Nd3Ni6Ga2 [Im-3m]
functional: PBE
volume: 16.8 Å³ per atom

PtPdSnSi [Pmc2_1], under biaxial strain of -1% in the (010) plane
functional: PBEsol
lattice constant a: 3.666 Å
lattice constant b: 6.502 Å
lattice constant c: 5.714 Å
density: 10.93 g/cm³
mean distance to the nearest neighbour: 2.456 Å
shortest distance from Pt to its first shell of neighbours: 2.474 Å

HfTi3O8 [C2/m], +1.5% shear strain between [100] and [010]
functional: PBEsol
hole mass (harmonic mean over directions): 2.604 m_e
energy relative to the unstrained cell: 0.879 meV/atom
shear stress: 1.727 GPa

Pt2Pd2GeSi3 [Pm]
functional: PET-OMat-S (machine-learned potential)
lowest optical phonon at the zone centre (negative if imaginary): 50.03 cm⁻¹